DFT results

r²SCAN predicts that Hf2NiS [P6_3/mmc, no. 194] has a formation energy from the elements of -0.9 eV/atom.